{"compound": "Bi1 Cd1 Ge1 N1", "space_group": "P3m1", "method": "r²SCAN+D3(BJ)", "average DOS within approximately ±0.2 eV of the Fermi level [states/eV per atom]": 0.130}
{"compound": "CuGaS2", "space_group": "P3m1", "system": "-4.5% biaxial strain in the (0001) plane", "method": "DFT (PBE)", "remark": "doubtful", "average DOS within approximately ±0.2 eV of the Fermi level [states/eV per atom]": 0.094, "strain energy per atom [meV/atom]": 36.28}
{"compound": "Ag1 Cd1 Ga1 Pt1", "space_group": "F-43m", "system": "on the lattice of InPtAgGa", "method": "DFT (PBEsol)", "average DOS within approximately ±0.2 eV of the Fermi level [states/eV per atom]": 0.363, "average Fermi velocity [10⁵ m/s]": 9.368}
{"compound": "cubic Laves phase GdRh2", "method": "DFT (PBEsol)", "average DOS within approximately ±0.2 eV of the Fermi level [states/eV per atom]": 0.563, "spin polarization around the Fermi energy [%]": 1.55, "highest spin magnetic moment among all atomic sites [μ_B]": 6.809}